germania (P4$_{3}$2$_{1}$2, no. 96), (100) surface plane, 10.0 Å thick by DFT-PBEsol => average nearest-neighbor distance 1.770 angstrom, vertical distance between the film's topmost and bottommost nuclei 7.253 angstrom, shortest interatomic distance 1.757 angstrom
monoclinic molybdenum ditelluride, 2D sheet, 2 monolayers by PBE+D3(BJ) => average nearest-neighbor distance 2.732 angstrom, z$_{max}$ − z$_{min}$ of the atomic positions 10.88 angstrom, average interlayer spacing 6.755 angstrom
ordered W$_{0.5}$Mo$_{0.5}$S$_{2}$ (Pmma, no. 51), 2D sheet, 4 monolayers by PBE+D3(BJ) => average nearest-neighbor distance 2.403 angstrom, z$_{max}$ − z$_{min}$ of the atomic positions 21.45 angstrom, average interlayer spacing 6.103 angstrom
MoP2 (C2/m), (100) surface, 3.7 Å film by DFT-PBEsol => average nearest-neighbor distance 2.419 angstrom, vertical distance between the film's topmost and bottommost nuclei 1.855 angstrom, shortest interatomic distance 2.418 angstrom
SnPbO$_{2}$ (Imma, no. 74), (110) surface plane, 7.9 Å thick by DFT-PBE => average nearest-neighbor distance 2.190 angstrom, vertical distance between the film's topmost and bottommost nuclei 5.927 angstrom, shortest interatomic distance 2.145 angstrom
ordered PtGe$_{0.5}$Si$_{0.5}$, thin (100)-oriented layer, approximately 8 Å in thickness, {110}-oriented in the parent tetragonal frame, tantalum in place of the outermost germanium by DFT-PBE => average nearest-neighbor distance 2.495 angstrom, z$_{max}$ − z$_{min}$ of the atomic positions 5.117 angstrom, nearest-neighbor distance between a substituted site and the rest of the film 2.512 angstrom
Al2Ni (P-3m1), (11-20) surface, 8.3 Å film by DFT-PBEsol => average nearest-neighbor distance 2.396 angstrom, vertical distance between the film's topmost and bottommost nuclei 7.099 angstrom, shortest interatomic distance 2.316 angstrom
TiNbO4 (Cmmm), (010) surface, 13.5 Å film by DFT-PBEsol => average nearest-neighbor distance 1.943 angstrom, vertical distance between the film's topmost and bottommost nuclei 12.83 angstrom, shortest interatomic distance 1.816 angstrom
fcc copper, (111) surface plane, 12.6 Å thick by DFT-PBE => average nearest-neighbor distance 2.557 angstrom, vertical distance between the film's topmost and bottommost nuclei 10.43 angstrom, shortest interatomic distance 2.555 angstrom
B2 ZnTi (Pm$\bar{3}$m, no. 221), (110) surface plane, 8.8 Å thick by DFT-PBEsol => average nearest-neighbor distance 2.690 angstrom, vertical distance between the film's topmost and bottommost nuclei 7.034 angstrom, shortest interatomic distance 2.675 angstrom
RuNiAl2 (P4/mmm), (110) surface, 8.4 Å film by DFT-PBEsol => average nearest-neighbor distance 2.482 angstrom, vertical distance between the film's topmost and bottommost nuclei 6.322 angstrom, shortest interatomic distance 2.417 angstrom
tetragonal bismuth chloride oxide (P4/nmm, no. 129), 2D sheet, 1-layer by PBE+D3(BJ) => average nearest-neighbor distance 2.572 angstrom, z$_{max}$ − z$_{min}$ of the atomic positions 5.378 angstrom, lattice parameter a 3.865 angstrom